ThRhH6 [R-3m] was studied in DFT-r2SCAN, where its mass per unit volume equals 8.16 g cm⁻³, its energy relative to competing phases equals -30 meV/atom, its atomization energy per atom equals 3.59 eV atom⁻¹ and its density of states at the Fermi level equals 0.25 per eV per atom. Within PBEsol with the coupling to phonons, Li5H [R-3m] is found to have a Sommerfeld coefficient of 8.49 mJ/(mol K²).